- Zn→Al substitution (Zn in place of Al) at the Σ3 (111)[1-10] symmetric tilt GB in CsCl-structure RuAl, solute coverage of one atom per 0.62 nm²: RPBE (remark: not checked against measurements) lowest segregation energy, referenced to a substitutional site in bulk RuAl (negative values favour segregation) -0.64 eV